Computed values

Formula	Symmetry	Case	Theory	Remark	Result
Ga4Al2N3P3	P3m1	-1% biaxial strain in the (0001) plane	PBE+D3(BJ)	-	theoretical E<sub>g</sub> 0.00 eV
Pb2ZrTiO6	P4mm	+1.6% biaxial strain in the (001) plane	PBEsol	-	lattice parameter a 4.054 angstrom; cell parameter along the c axis 8.245 angstrom; ρ<sub>calc</sub> 7.959 g cm⁻³; mean distance to the closest neighbouring atom 2.077 angstrom; shortest Pb–neighbor distance in the first coordination shell 2.507 angstrom; distance from lead to the furthest atom in its first coordination sphere 2.553 angstrom
WReS<sub>4</sub>	-	2D sheet	r2SCAN	-	work function 4.42 eV
Cr4C3N	Pm-3m	-	LDA	not the ground state	electronic DOS in a window of about ±0.2 eV centered on the Fermi energy 1.018 states/eV per atom; DOS spin polarization near E<sub>F</sub> 41.19 %; maximum local spin moment 1.069 μ_B